Computed values

crystal & symmetry & case & functional & remark & result & experimental value \\
\hline
cubic BaLa$_{2}$Te$_{4}$(311) surface & Fd$\bar{3}$m & - & r2SCAN & - & ionisation energy 4.5 eV & - \\
tetragonal SrZnSbAs & I4/mmm & - & r2SCAN+rVV10 & - & formation enthalpy -0.8 eV/atom & - \\
Rb2Na2Sn2Sb2BrCl & P-3m1 & - & HSE06+D3 & - & V/N 31 A^3/atom & - \\
tetragonal GaAl$_{3}$Sb$_{4}$ & I$\bar{4}$2m & - & a fit to the RPA's screening (on r2SCAN's bands) & - & inverse screening radius 1.13 Å⁻¹ & - \\
cubic CsAg(311) surface & Fm$\bar{3}$m & - & r2SCAN+rVV10 & - & surface energy 0.2 J m⁻² & - \\
triclinic Rb$_{6}$PtGe$_{2}$O$_{2}$S$_{6}$ & P$\bar{1}$ & - & rev-vdW-DF2 & - & theoretical density 3.99 g/cc; energy relative to the most stable decomposition products 27 meV/atom & - \\
rhombohedral TaWO$_{3}$F$_{3}$ & R3m & - & r2SCAN & - & V/N 15 A^3/atom & - \\
orthorhombic AuVO$_{3}$ & Imma & - & r2SCAN & - & V/N 19 A^3/atom & - \\
ScSe2S & Cmcm & - & r2SCAN+rVV10 & - & B$_{0}$ 62 GPa & - \\
orthorhombic HfSn$_{3}$O$_{8}$ & Pmmm & - & r2SCAN & - & theoretical density 7.50 g/cc; E$_{coh}$ 5.58 eV/atom & - \\
cubic Ga$_{3}$S$_{4}$ & Fd$\bar{3}$m & - & r2SCAN & - & theoretical density 4.19 g/cc; energy relative to the most stable decomposition products 189 meV/atom; E$_{coh}$ 3.52 eV/atom; DOS at E$_{F}$ 0.24 per eV per atom & - \\
orthorhombic TeO$_{2}$ & Ima2 & - & HSE06 & - & static dielectric constant ε$_{0}$ 16 & TeO2 (P41212): static permittivity = 23.4 (single crystal, 298 K) \\
cubic TiOS & P2$_{1}$3 & - & r2SCAN+U & - & magnetization M 0.0 μB/atom & - \\
rhombohedral SnGeO$_{3}$ & R$\bar{3}$ & - & a photodiode's simulation (drift-diffusion, with HSE06's gap and AMSET on r2SCAN's bands) & - & bandwidth-efficiency product 0.00 GHz; QE (λ = 355 nm) 0.00 % & - \\
rhombohedral K$_{3}$TaS$_{4}$ & R3m & - & r2SCAN+rVV10 & - & magnetization M 0.0 μB/atom & - \\
monoclinic K$_{2}$Hf$_{3}$O$_{6}$(O$_{2}$) & P2$_{1}$/m & (100) facet & r2SCAN & - & surface energy 0.3 J m⁻² & - \\
Na2YScS4 & R-3m & (01-18) surface & r2SCAN & - & surface energy 0.5 J m⁻² & - \\
trigonal YIn$_{11}$N$_{12}$ & P3m1 & - & Boltzmann equation in r2SCAN+rVV10 & - & mean phonon Γ/ω at 300 K (r2SCAN BTE) 0.32 % & - \\
tetragonal CuAlGeSiAs$_{4}$ & I$\bar{4}$ & gap: HSE06, wavelength: 193, thickness: 500 & r2SCAN with independent particles and HSE06's gap, where absorption reaches 1 per μm & by direct transitions alone, 0.29 eV above the indirect gap & absorption onset (α = 1 μm⁻¹) 1.58 eV & - \\
monoclinic BaYAlTiO$_{6}$ & Cm & - & r2SCAN & - & calculated band gap 2.1 eV & - \\
trigonal Sc$_{12}$C$_{5}$S$_{7}$(11$\bar{2}$2) surface & P$\bar{3}$1m & - & r2SCAN & - & work function 3.4 eV & - \\
triclinic Sm$_{2}$Zr$_{3}$O$_{9}$ & P$\bar{1}$ & no spin & r2SCAN & - & theoretical density 6.62 g/cc & - \\
MgHf3S6 & I41/amd & - & r2SCAN+rVV10 & - & second-highest principal plasma energy divided by the highest 1; solar absorptivity of a planar surface 71 %; visible light transmittance of a film 10 nm thick 87 %; plasmonic FOM (−Re ε/Im ε) at 633 nm 0.00; optical reflectivity at a wavelength of 633 nm 10 %; polarization-dependent reflectance difference (633 nm) 5 points & - \\
tetragonal Ru$_{3}$In$_{2}$Sb$_{5}$ & I4/mmm & - & r2SCAN+rVV10 & - & theoretical density 9.18 g/cc; E$_{coh}$ 4.14 eV/atom; DOS at E$_{F}$ 0.134 per eV per atom & - \\